According to DFT-HSE06, a substitutional Co impurity at the Al site (CoAl) in corundum (alumina) (charge -1, spin 3/2, about C3 symmetry, nucleus: Al with 6 O at 1.81 to 1.98 Å, 3.57 Å from the atom with the most spin, mean of 3 alike) (remark: the isotropic part lacks core polarization) has an a_iso(²⁷Al) of 0.54 MHz and a ²⁷Al anisotropic hyperfine constant b (A∥ = a + 2b) of 0.43 MHz.